## intermetallic Au3Cd (Pm-3m), at 3 GPa
DFT-PBE results
remark: doubtful
mean Fermi velocity: 11.26 10⁵ m/s

## zirconium monotelluride (P-6m2)
DFT-PBE results
mean Fermi velocity: 2.744 10⁵ m/s

## L21 FeCo2In, -1.5% biaxial strain in the (001) plane
DFT-PBEsol results
mean Fermi velocity: 5.496 10⁵ m/s
largest spin moment on one atom: 2.785 μB
energy relative to the unstrained cell: 3.286 meV/atom
mean in-plane stress, positive in tension: -2.515 GPa

## intermetallic Ag2InSn (P-6m2), +1.5% uniaxial strain along [0001]
DFT-PBE results
remark: doubtful
mean Fermi velocity: 9.275 10⁵ m/s

## intermetallic NiNbMo2 (Fm-3m), on the lattice of TiNbMo2
DFT-r2SCAN results
remark: doubtful
mean Fermi velocity: 2.151 10⁵ m/s

## intermetallic NiCu (Pm-3m)
DFT-PBE results
mean Fermi velocity: 2.122 10⁵ m/s
largest spin moment on one atom: 0.183 μB

## TaNbP2 (P-6m2), +2.25% biaxial strain in the (0001) plane, other dimensions held
PBEsol+SOC results
mean Fermi velocity: 3.246 10⁵ m/s

## ordered Ta0.5Nb0.5Ru (P4/mmm), -3% biaxial strain in the (100) plane
DFT-PBE results
remark: doubtful
mean Fermi velocity: 3.428 10⁵ m/s